First-principles data

compound & case & functional & remark & result \\
\hline
vapor-phase conversion of MoO$_2$Br$_2$ and SiH$_2$Cl$_2$ into MoO$_2$BrCl and SiH$_2$BrCl by exchange of ligands & - & transition-state theory with Eckart tunneling on ωB97M-V//ωB97X-D3(BJ) & not checked against measurements & log10 per-collision reaction probability (HPL, 100 °C) -20.5; log10 per-collision reaction probability (HPL, 200 °C) -17.3; log10 per-collision reaction probability (HPL, 300 °C) -15.3; log10 per-collision reaction probability (HPL, 400 °C) -13.8 \\
clean molybdenum (110) surface & reaction [O]* + Mo(CO)6 → [O]Mo(CO)5* + CO at a full inhibitor layer of CF3COOH (bound by CF3COOH → C2OF3* + O* + ½ H2; 3.9 per nm²), less one molecule per cell,, 1.54 nm² cell, gas at 10 Pa & transition-state theory on rev-vdW-DF2//r2SCAN+rVV10 & not checked against measurements; no saddle was found; the products lie above the transition state; with estimated vibrations & log10 of the fraction of impinging molecules that react at 250 °C -9.6 \\